β-CdP2O6: theory against experiment

Density. Calculations give 3.83 g/cm³ with r2SCAN. Experiment gives 3.88 g/cm³ (orthorhombic, X-ray diffraction).